First-principles data

an As dangling bond (backed by one As, one Ga and one In) near the interface of Al2O3 on As-terminated In0.5Ga0.5As(001), 1.3 Å into the In0.5Ga0.5As from interface 1, the upper As-terminated (001) face of In0.5Ga0.5As against Al2O3, total charge 0, reaction: As• + H2O → As-OH + H by LC-ωPBE (remark: one path at one site in one model; the released atom ends up bonded, not free; an end point may not be fully relaxed; may include a change elsewhere in the stack; the path dips below its start; not checked against measurements) → reaction energy, ΔE 1.04 eV
ordinary bond between two Si atoms near the boundary between SiO₂ and Si₀.₇₅Ge₀.₂₅(001) epitaxially strained to Si, 1.6 Å into the Si0.75Ge0.25 from interface 1, total charge 0, reaction: Si-Si + HCl → Si-Cl + H-Si by DFT-HSE06 (remark: one path at one site in one model; not checked against measurements) → reaction energy, ΔE 0.49 eV
a Si dangling bond (backed by two O and one Si) near the interface of SiO2 on Si(001) (model 2), 0.9 Å into the amorphous SiO2 from interface 1, total charge 0, reaction: Si-H → bare Si + H on a nearby anion by DFT-r2SCAN (remark: one path at one site in one model; the same calculation in HSE06 missed its lab check) → reaction energy, ΔE 2.61 eV
a Si dangling bond (backed by three Si) near the interface of Al2O3 on Si(001), 0.9 Å into the Si from interface 1, the upper (001) face of Si against Al2O3, total charge 0, reaction: Si-H + H2O → Si-OH + H2 by RPBE (remark: one path at one site in one model; not checked against measurements) → reaction energy, ΔE -0.21 eV
ordinary germanium-germanium bond near the boundary between nitridated GeO₂ and the Ge(001) surface, 1.1 Å into the Ge from interface 2, total charge 0, reaction: among the atoms of Ge-Ge + HF, a step that breaks Ge-Ge and F-H and forms Ge-H, Ge-H and Ge-F by RPBE (remark: one path at one site in one model; not checked against measurements) → reaction energy, ΔE 0.69 eV
near-interfacial V_O in Si₀.₇₅Ge₀.₂₅(001)/SiO₂/HfO₂ (Si₀.₇₅Ge₀.₂₅ pseudomorphic to Si), 0.7 Å into the amorphous SiO2 from interface 1, the upper (001) face of Si0.75Ge0.25 against SiO2, total charge +1, reaction: among the atoms of Si-H-Si, a step that breaks Si-H and forms Si-Si and O-H by DFT-HSE06 (remark: one path at one site in one model; the products have a lower arrangement; not checked against measurements) → reaction energy, ΔE 0.90 eV
•N≡Al3 center near the interface of Al₂O₃ on Al₀.₂₅Ga₀.₇₅N(0001), 1.1 Å into the Al0.25Ga0.75N from interface 2, the N face, (000-1), of Al0.25Ga0.75N against Al2O3, total charge 0, reaction: N• + H2 → N-H + H by DFT-r2SCAN (remark: one path at one site in one model; the start was held apart, and is no minimum; the H2 is bound to the site; the released atom ends up bonded, not free; not checked against measurements) → reaction energy, ΔE -0.66 eV
Ga3≡N• dangling bond near the Si₃N₄/polar GaN interfaces, 0.9 Å into the GaN from interface 2, the N face, (000-1), of GaN against Si3N4, total charge 0, reaction: N• + H2 → N-H + H by HISS (remark: one path at one site in one model; the released atom ends up bonded, not free; an end point may not be fully relaxed; the path dips below its end; not checked against measurements) → reaction energy, ΔE -0.59 eV
Ga DB backed by three N atoms near the interface of SiO₂ with the polar faces of GaN, 0.7 Å into the GaN from interface 1, the Ga face, (0001), of GaN against SiO2, total charge 0, reaction: among the atoms of Ga• + HF, a step that breaks N-Ga, Ga-F and O-H and forms Ga-H, Ga-F and Ga-O by RPBE (remark: one path at one site in one model; not checked against measurements) → reaction energy, ΔE 1.41 eV
a regular O atom near the interface of amorphous HfO2 on amorphous In3GaZn2O8, 2.0 Å into the amorphous HfO2 from interface 1, total charge +1, reaction: O-H → H on another O, sought towards the channel's middle by DFT-HSE06 (remark: one path at one site in one model; the end differs between HSE06 and r2SCAN; not checked against measurements) → reaction energy, ΔE 0.50 eV
N dangling bond (backed by two Si) near the interface of Si₃N₄ on Si(001), 1.6 Å into the amorphous Si3N4 from interface 1, total charge +1, reaction: among the atoms of N-H + H on an anion, a step that breaks Si-Si, N-H and N-H and forms Si-N, Si-H and N-H by DFT-HSE06 (remark: one path at one site in one model; not checked against measurements) → reaction energy, ΔE -0.50 eV
unsaturated bond on a Si atom bonded to three other Si atoms, close to the interface of HfO₂ on Si(001), 0.6 Å into the Si from interface 1, the upper (001) face of Si against HfO2, total charge +1, reaction: among the atoms of Si-H + H on an anion, a step that breaks Si-H and O-H and forms Si-H and O-H by DFT-HSE06 (remark: one path at one site in one model; the reactants have a lower arrangement; the end differs between HSE06 and r2SCAN; this method missed its lab check) → reaction energy, ΔE 0.00 eV
a regular Al-O bond near the interface of amorphous Al2O3 on amorphous InGaZnO4, 0.1 Å into the amorphous InGaZnO4 from interface 1, total charge 0, reaction: Al-O + H2 → Al-H + H-O by HISS (remark: one path at one site in one model; the bonds that change differ from those named; not checked against measurements) → reaction energy, ΔE 1.72 eV
regular Si-O bond near the interface of HfO2/SiO2 on Si(001), 1.7 Å into the amorphous SiO2 from interface 1, the upper (001) face of Si against SiO2, total charge 0, reaction: among the atoms of Si-O + H2, a step that breaks Hf-H and H-H and forms O-H and Si-H by HISS (remark: one path at one site in one model; not checked against measurements) → reaction energy, ΔE 2.02 eV
unsaturated bond on a Ge atom bonded to three other Ge atoms, close to the interface of HfO₂ on Ge(001), 0.7 Å into the Ge from interface 2, the lower (001) face of Ge against HfO2, total charge +1, reaction: Ge-H + H on an anion → bare Ge + H2 by DFT-HSE06 (remark: one path at one site in one model; the end was held apart, and is no minimum; the H2 is bound to the site; not checked against measurements) → reaction energy, ΔE 2.43 eV
a Si dangling bond (backed by three C) near the interface of nitrided SiO2 on the polar faces of 4H-SiC, 0.7 Å into the 4H-SiC from interface 1, the Si face, (0001), of 4H-SiC against nitrided SiO2, total charge 0, reaction: Si• + HF → Si-F + H by RPBE (remark: one path at one site in one model; the reactants have a lower arrangement; the products have a lower arrangement; not checked against measurements) → reaction energy, ΔE 0.01 eV
oxygen vacancy near the a-HfO₂/a-InGaZnO₄ interface, 5.6 Å into the amorphous HfO2 from interface 2, total charge +2, reaction: H in the O vacancy + H on a nearby anion → the vacancy + H2 by DFT-HSE06 (remark: one path at one site in one model; the H2 is bound to the site; an end point may not be fully relaxed; may include a change elsewhere in the stack; the path dips below its end; the reactants have a lower arrangement; not checked against measurements) → reaction energy, ΔE -0.56 eV